| formula | symmetry | theory | mean layer spacing [Å] |
|---|---|---|---|
| HfPtSe3Te | C2/m, No. 12 | r2SCAN+D3(BJ) | 6.348 |
| IrNiSe4 | C2/m, No. 12 | r2SCAN+D3(BJ) | 5.012 |
| TaSn3S4Se4 | Pm, No. 6 | r2SCAN+D3(BJ) | 6.064 |
| HfTiTe4 | P2/m, No. 10 | r2SCAN+D3(BJ) | 6.638 |
| Hf3Ti2S2Se8 | C2/m, No. 12 | r2SCAN+D3(BJ) | 6.102 |
| Zr2TaTe6 | C2/m | r2SCAN+D3(BJ) | 6.776 |
| HfZr2Se2Te4 | Cm, No. 8 | r2SCAN+D3(BJ) | 6.616 |
| W2Se3Te | Pm, No. 6 | r2SCAN+D3(BJ) | 6.724 |
| TaMoS2Se2 | P2/m, No. 10 | r2SCAN+D3(BJ) | 6.271 |
| ScIBr | P21/m, No. 11 | r2SCAN+D3(BJ) | 6.894 |
| HfTaS2Se2 | P2/m, No. 10 | r2SCAN+D3(BJ) | 6.096 |
| Hf3Ti2S5Se5 | Cm | r2SCAN+D3(BJ) | 6.055 |
| MnS5F | P1, No. 1 | rVV10 | 7.323 |
| ZrTi2Se6 | C2/m, No. 12 | r2SCAN+D3(BJ) | 6.266 |
| In3Ga5Se4S4 | Pm | r2SCAN+D3(BJ) | 8.139 |